Task: estimate the PBE result for rhombohedral HfZr2GeSe8 in No. 160 (under 4 GPa).
Answer: DOS near EF (about ±0.4 eV) 0.362 states/eV per atom

Task: estimate the optB88-vdW result for Nb2WMoS8 in Pmm2.
Answer: DOS near EF (about ±0.4 eV) 0.434 states/eV per atom

Task: estimate the AM05 result for monoclinic MoRuPt4Si6 in No. 6 (+1.12% shear, axes [010] and [001]).
Answer: DOS near EF (about ±0.4 eV) 0.290 states/eV per atom, strain energy per atom 0.729 meV per atom and τ 1.444 GPa

Task: estimate the r2SCAN result for orthorhombic iron carbide in No. 62 ((001) in-plane biaxial strain of -2.4%).
Answer: DOS near EF (about ±0.4 eV) 0.583 states/eV per atom, spin polarization near EF -39.56 % and largest on-site spin moment 2.231 Bohr magnetons

Q: What does MS2 give for Ti5Nb2N7 in C2/m (C2/m order with 33% unlike pairs)?
A: The DOS near EF (about ±0.4 eV) is 0.410 states/eV per atom.

Task: estimate the PBEsol result for tetragonal MnRu2Al in No. 139.
Answer: DOS near EF (about ±0.4 eV) 0.459 states/eV per atom and largest on-site spin moment 2.415 Bohr magnetons

Q: What does PBE give for orthorhombic ordered WGe0.2Si1.8 in No. 42?
A: The DOS near EF (about ±0.4 eV) is 0.147 states/eV per atom.

Q: What does PBEsol give for 312 MAX phase Ti3C2Ge?
A: The DOS near EF (about ±0.4 eV) is 0.308 states/eV per atom.

Q: What does PBEsol give for tetragonal Hf3Nb2O10 in No. 139 ((001) in-plane biaxial strain of -2.4%) (remark: doubtful: the average over energy may be far from the value at the Fermi level itself, and can even change the other way)?
A: The DOS near EF (about ±0.4 eV) is 0.520 states/eV per atom.

Q: What does r2SCAN give for Ti3Ta2Al11 in P4mm?
A: The DOS near EF (about ±0.4 eV) is 0.366 states/eV per atom.

Q: What does PBEsol give for monoclinic CoNi3Si8 in No. 12?
A: The DOS near EF (about ±0.4 eV) is 0.200 states/eV per atom.

Task: estimate the revTPSS result for Ti2SiGe3 in C2.
Answer: DOS near EF (about ±0.4 eV) 0.357 states/eV per atom